Calculated properties

- GeNSc2Ti (space group P4/mmm), in the unit cell of Sc2TiSnN: DFT-PBEsol density of electronic states g(E) within roughly 0.2 eV on either side of the Fermi level 0.870 states/eV per atom, spin polarization around the Fermi energy 2.92 %, highest spin moment of any atom 0.227 μB
- AuMoZr2 (space group Fm-3m), in the unit cell of Ti2MoAu: BEEF-vdW density of electronic states g(E) within roughly 0.2 eV on either side of the Fermi level 0.686 states/eV per atom, avg. Fermi velocity vF 4.581 10⁵ m/s